Computed values

With HSE06, we obtain for a Ni-for-Ga substitution in gallium(III) nitride (charge 0, spin 3/2, about C3v symmetry, nucleus: Ga with 4 N at 1.94 to 1.96 Å, 3.17 Å from the atom with the most spin, mean of 3 alike, the lower in isotropic coupling's size of 2 such) a quadrupole coupling eQVzz/h of ⁶⁹Ga of 2.71 MHz, a field-gradient asymmetry η of 0.52, a net spin on the atom (in its Voronoi cell) of 0.004 electrons, a net p spin on the atom (in its PAW sphere) of 0.001 electrons and a net d spin on the atom (in its PAW sphere) of 0.004 electrons.